First-principles data

- Ti3Pd5 in P4/mmm: EV93 electronic density of states near the Fermi level (within about 0.4 eV) 0.790 states/eV per atom
- Ag4AlGa in P321: r2SCAN+rVV10 electronic density of states near the Fermi level (within about 0.4 eV) 0.273 states/eV per atom, alloy formation enthalpy from the P-62m parent compounds Ag2Al and Ag2Ga 1.012 meV/atom